DFT-HSE06 predicts that Ag adatom on a freestanding 2H-MoS₂ monolayer (remark: such sites, shapes and spins missed their lab check) has an out-of-plane height of Ag above the monolayer's outer atomic plane in the 0 charge state of 2.15 Å, a Bader partial charge on the Ag atom, cell charge 0 of 0.27 e, a spin magnetic moment per supercell, charge state -1 of 0.0 μB, a shortest Ag–S interatomic distance at charge -1 of 2.78 Å, an out-of-plane height of Ag above the monolayer's outer atomic plane in the -1 charge state of 2.17 Å and a Bader partial charge on the Ag atom, cell charge -1 of 0.08 e.